Simulation summary

At the DFT-r2SCAN level, orthorhombic Sr2La2O5 [Cmcm] shows an average volume per atom of 17.5 Å³ per atom.

At the DFT-r2SCAN level, Mo9Ge7 [I-42m] (no spin) shows an average volume per atom of 15.0 Å³ per atom.